DFT results

amorphous In-Ga-Zn oxide (In:Ga:Zn = 1:4:1), Ga atom (bonded to 4 O; 3.26 Å from the defect) at an O vacancy holding one H (charge +1; as H on metal; the missing O was bonded to 1 In, 1 Ga and 2 Zn; nearest metals Zn at 1.9 Å, Zn at 1.9 Å, In at 2.2 Å, Ga at 2.5 Å and Ga at 3.6 Å)
functional: DFT (r2SCAN)
remark: such values missed their lab check; a learned potential made the glass
⁷¹Ga quadrupole coupling C_Q (eQV_zz/h): -5.7 MHz
asymmetry parameter η of the electric field gradient tensor: 0.62

Ga-Zn-O in the amorphous phase (Ga:Zn at. ratio 1:1), Ga atom (bonded to 4 O; 3.34 Å from the defect) at interstitial H (charge +1; as a hydroxyl; nearest metals Zn at 2.3 Å, Zn at 2.3 Å, Ga at 2.4 Å, Zn at 2.5 Å and Ga at 3.0 Å)
functional: HSE06 on r2SCAN geometries
remark: such values missed their lab check; a learned potential made the glass; the sign means little, as η is near 1
⁷¹Ga quadrupole coupling C_Q (eQV_zz/h): 20.9 MHz

In-Ga-O in the amorphous phase (In:Ga at. ratio 1:5), Ga atom (neighbours O at 1.82, 1.86, 1.88 and 1.97 Å; nearest metal Ga at 2.75 Å; 2.55 Å from the defect) at an O vacancy (charge +2; the missing O was bonded to 1 In and 2 Ga; nearest metals Ga at 2.4 Å, Ga at 2.6 Å, In at 2.6 Å, In at 3.0 Å and Ga at 3.1 Å)
functional: DFT (r2SCAN)
remark: such values missed their lab check; a learned potential made the glass; includes a lasting rearrangement of the glass; the sign means little, as η is near 1
⁷¹Ga quadrupole coupling C_Q (eQV_zz/h): 26.4 MHz
asymmetry parameter η of the electric field gradient tensor: 0.92